Simulation summary

formula & case & functional & remark & result \\
\hline
Si-C bond-breaking step in wet etching of low-k SiCOH (modeled by the Si(OH)$_{3}$-CH$_{3}$ cluster) by aqueous OH⁻ & 2 further explicit waters, etchant at 1 mol/L, associative path & ωB97M-V/SMD//B3LYP-D4 & this method missed its lab check; B3LYP-D4 and ωB97M-V disagree, so the saddle may be misplaced & in vacuo electronic energy contribution to the free energy of activation at 25 °C 118.6 kJ mol⁻¹; continuum solvation term of the activation Gibbs energy ΔG‡ at 25 °C 10.5 kJ mol⁻¹; zero-point energy contribution to the Gibbs free energy of activation at 25 °C -7.5 kJ mol⁻¹; thermal correction to ΔH‡ at 25 °C (ZPE not included) -0.6 kJ mol⁻¹; entropic contribution (−TΔS‡) to the Gibbs free energy of activation at 25 °C 1.5 kJ mol⁻¹ \\
4H-SiC & complex formed by a Cl-for-C substitution and a vanadium-for-Si substitution, in its lowest form at each charge & DD-r2SCAN & not checked against measurements & E(+3/+2) - E$_{VBM}$ 0.76 eV; dε(+3/+2)/dP, referenced to the VBM 7 meV/GPa; pressure coefficient of the depth of the (+3/+2) charge transition level below the conduction band edge -4 meV/GPa \\
the reaction Ru(tmm)(CO)3* → Ru(CO)3* + tmm* on Al-terminated RuAl(100) precovered with 14.9 Al per nm² & 1.61 nm² cell, tmm: trimethylenemethane & rev-vdW-DF2 & this method missed its lab check on clean surfaces' barriers; the barrier may be far too high, as the path may not begin at the reactant's lowest pose; the surface itself rearranges; the layer is metastable; the path may rise further; only an estimate, as no saddle converged & E$_{TS}$ relative to the gas-phase reactant -1.43 eV \\
Ca- and W-codoped o-HfO$_{2}$ (Pca2₁), Ca at 3.12% and W at 3.12% of the cation sublattice & stress-free, one quasi-random Hf30CaWO64 cell & r2SCAN+rVV10 & - & effective number of nearest neighbors of Ca 6.8; mean bond length of calcium atoms 2.291 angstrom; effective number of nearest neighbors of Hf 6.7; mean bond length of hafnium atoms 2.129 angstrom; effective number of nearest neighbors of W 6.3; mean bond length of tungsten atoms 1.974 angstrom \\